Simulation summary

Calculations on rhombohedral Ga2Pt3 [R-3, #148] with PBEsol yield a net spin moment of 0.0 μ_B/atom. With HSEsol, we obtain for rhombohedral InAsTe3 [R3m, #160] a calculated lowest direct bandgap of 1.16 eV, a calculated Eg^SOC of 0.20 eV, a ρ of 6.57 g/cm^3 and an energy relative to the most stable decomposition products of 52 meV/atom. Calculations on tetragonal In2RuZr2Ca [P4/mmm, #123] with r²SCAN yield a mean atomic volume of 22 Å3/atom. With r²SCAN+rVV10, we obtain for SnBi6Sb2Se [Imm2] a ⟨σ_abs⟩/V over the 400–700 nm band for a small sphere in H₂O of 8.7 μm² per μm³.